{"formula": "promethium aluminum oxide (PmAlO3)", "sg": "Pnma", "xc": "BEEF-vdW", "formation enthalpy [eV atom⁻¹]": -3.3}
{"formula": "SrMgS2", "sg": "R-3m", "xc": "r2SCAN+rVV10", "formation enthalpy [eV atom⁻¹]": -2.0}
{"formula": "Au7In8Se16I", "sg": "Pmm2", "xc": "HSEsol", "formation enthalpy [eV atom⁻¹]": -0.4}
{"formula": "Zn2Bi6Te4Se2S5", "sg": "P-3m1", "xc": "r2SCAN+rVV10", "formation enthalpy [eV atom⁻¹]": -0.4}
{"formula": "Zr6In2N3S6", "sg": "R-3", "xc": "DFT (r2SCAN)", "formation enthalpy [eV atom⁻¹]": -1.6}
{"formula": "MgLuCaLiS4", "sg": "P2/m", "xc": "DFT (PBEsol)", "formation enthalpy [eV atom⁻¹]": -1.9}
{"formula": "Sr3B2N4", "sg": "Cmmm", "xc": "DFT (r2SCAN)", "formation enthalpy [eV atom⁻¹]": -1.3}
{"formula": "normal spinel Mg2SnO4", "sg": "Fd-3m", "xc": "DFT (r2SCAN)", "formation enthalpy [eV atom⁻¹]": -2.5}
{"formula": "bismuth gold oxide (Bi4Au2O9)", "sg": "P-42_1c", "xc": "DFT (r2SCAN)", "formation enthalpy [eV atom⁻¹]": -0.9}
{"formula": "BaWS4", "sg": "I41/acd", "xc": "r2SCAN+rVV10", "formation enthalpy [eV atom⁻¹]": -1.3}
{"formula": "actinium gallium nitride (Ac2GaN3)", "sg": "C2/c", "xc": "DFT (r2SCAN)", "formation enthalpy [eV atom⁻¹]": -1.1}
{"formula": "GeTe", "sg": "Pnma", "xc": "r2SCAN+rVV10", "formation enthalpy [eV atom⁻¹]": 0.0, "observed": "GeTe (R3m): formation enthalpy = -33.5 kJ/mol"}
{"formula": "lithium cadmium vanadium selenide (Li3Cd28VSe32)", "sg": "R3", "xc": "r2SCAN+rVV10", "formation enthalpy [eV atom⁻¹]": -0.7}
{"formula": "Ba2AcSF5", "sg": "P4/nmm", "xc": "DFT (r2SCAN)", "formation enthalpy [eV atom⁻¹]": -4.0}
{"formula": "Ca9H18TeO17", "sg": "Cm", "xc": "r2SCAN+rVV10", "formation enthalpy [eV atom⁻¹]": -1.9}
{"formula": "BaSnSi5N8", "sg": "Cm", "xc": "hybrid DFT (HSE06)", "formation enthalpy [eV atom⁻¹]": -1.0}
{"formula": "Ni2CoGeAs", "sg": "Pnma", "xc": "DFT (r2SCAN)", "formation enthalpy [eV atom⁻¹]": -0.2}
{"formula": "V4Mg2B10F", "sg": "C2/m", "xc": "DFT (r2SCAN)", "formation enthalpy [eV atom⁻¹]": -0.8}
{"formula": "nickel zirconium telluride (NiZr7Te14)", "sg": "P-3", "xc": "DFT (r2SCAN)", "formation enthalpy [eV atom⁻¹]": -1.0}
{"formula": "barium zirconium titanium sulfide (Ba2ZrTiS6)", "sg": "P2_1/c", "xc": "r2SCAN+rVV10", "formation enthalpy [eV atom⁻¹]": -2.0}
{"formula": "intermetallic Hg2Cd", "sg": "P6_3/mmc", "xc": "r2SCAN+rVV10", "formation enthalpy [eV atom⁻¹]": 0.0}
{"formula": "Ta2Cs3As4O12Cl", "sg": "R-3m", "xc": "DFT (r2SCAN)", "formation enthalpy [eV atom⁻¹]": -2.1}
{"formula": "tin tungsten sulfide (Sn3WS5)", "sg": "Pc", "xc": "HSE06+D3", "formation enthalpy [eV atom⁻¹]": -0.6}
{"formula": "intermetallic WMo2Ni3Pd3", "sg": "Ama2", "xc": "DFT (r2SCAN)", "formation enthalpy [eV atom⁻¹]": 0.0}